transition-state theory with Eckart tunneling on PW6B95-D3(BJ)//ωB97X-D3(BJ) gives the gas-phase oxidative addition CuCp + NH3 → CuH(NH2)Cp (remark: the same calculation in ωB97M-V missed its lab check on rates; needs a change of spin, so may be far slower; may be far slower at low pressure; the pair may be trapped as a complex; a path in another spin may be far faster) a log10 of the rate constant in cm³ molecule⁻¹ s⁻¹ (100 °C, triplet path, high-pressure limit) of -42.4, a log10 of the rate constant in cm³ molecule⁻¹ s⁻¹ (200 °C, triplet path, high-pressure limit) of -36.0, a log10 of the rate constant in cm³ molecule⁻¹ s⁻¹ (300 °C, triplet path, high-pressure limit) of -31.7 and a log10 of the rate constant in cm³ molecule⁻¹ s⁻¹ (400 °C, triplet path, high-pressure limit) of -28.6. transition-state theory with Eckart tunneling on PW6B95-D3(BJ)//ωB97X-D3(BJ) gives the gas-phase ligand exchange SiH3N(CH3)2 + AlH(CH3)2 → SiH4 + Al(N(CH3)2)(CH3)2 (remark: not checked against measurements; overstated, as the saddle lies below the reactants) a log10 of the rate constant in cm³ molecule⁻¹ s⁻¹ (100 °C, high-pressure limit) of -9.8, a log10 of the rate constant in cm³ molecule⁻¹ s⁻¹ (200 °C, high-pressure limit) of -11.0, a log10 of the rate constant in cm³ molecule⁻¹ s⁻¹ (300 °C, high-pressure limit) of -11.8 and a log10 of the rate constant in cm³ molecule⁻¹ s⁻¹ (400 °C, high-pressure limit) of -12.3.